Computed values

When Sc₆In₅Al (space group Cmmm, orthorhombic) is calculated with DFT (r2SCAN), the formation energy is -0.54 eV/atom.
When Ba₂ZnSn₂ (space group C2/m, monoclinic) is calculated with DFT (r2SCAN), the plasma frequency is 1.60 eV, the rms Fermi velocity is 2.56 ×10⁵ m/s, the resistivity times mean free path is 58.9 ×10⁻¹⁶ Ω m², the lowest plasma frequency is 0.83 eV, the highest plasma frequency is 2.14 eV and the resistivity times mean free path along best axis is 38.5 ×10⁻¹⁶ Ω m².
We ran r2SCAN+rVV10 on Rb₃SmEr₂S₆ (space group C2/m, monoclinic) and found that its nearest neighbours (Er–S) is 2.74 Å, its nearest neighbours (Sm–S) is 2.81 Å and its nearest neighbours (Rb–S) is 3.26 Å.
We ran r2SCAN+rVV10 on Cs₂CaCuBr₅ (space group Cmc2₁, orthorhombic) and found that its electron effective mass is 0.38 m_e.
When SbP₂ (space group C2/m, monoclinic) is calculated with r2SCAN+rVV10, the interband ε2 (3 eV) is 16 and the interband ε2 (5 eV) is 13.
When YB (space group Cmcm, orthorhombic) is calculated with r2SCAN+rVV10, the interband ε2 (3 eV) is 6.0 and the interband ε2 (5 eV) is 5.2.
We ran r2SCAN + spin-orbit coupling on C14H10CdN12S2 (space group P21/c) and found that its r2SCAN gap with the coupling is 2.35 eV.
When Y₅AuIn₄ (space group P4/mmm, tetragonal) is calculated with DFT (r2SCAN), the shear modulus is 27.9 GPa, the Young's modulus is 73.5 GPa, the Poisson ratio is 0.32, the density is 7.07 g/cm³, the hydrostatic bulk modulus is 66.2 GPa and the universal anisotropy index is 2.0.
When SrCaCl₂F₂ (space group P4/nmm, tetragonal) is calculated with DFT (r2SCAN), the mean Bader basin volume (Sr) is 16.4 Å³, the mean Bader basin volume (Ca) is 12.5 Å³, the mean Bader basin volume (Cl) is 27.9 Å³ and the mean Bader basin volume (F) is 13.0 Å³.
We ran DFT (r2SCAN) on Ba₉Ta₂(N₃)N₉ (space group P-1, triclinic) and found that its electron density of states mass is 6.4 m_e, its effective density of conduction states at 300 K is 4.1e+20 per cm³, its distance to the next conduction band is 0.00 eV, its hole mass is 11 m_e, its hole density of states mass is 7.9 m_e and its effective density of valence states at 300 K is 5.5e+20 per cm³.
We ran DFT (r2SCAN) on Ca2Cu2Sn3 (space group C2/m) and found that its mean Bader charge (Ca) is 1.35 e, its mean Bader charge (Cu) is -0.59 e and its mean Bader charge (Sn) is -0.51 e.
We ran r2SCAN+rVV10 on CoPd₂Se₆ (space group C2/m, monoclinic) (remark: elastically unstable) and found that its elastic constant (C46) is 2.9 GPa.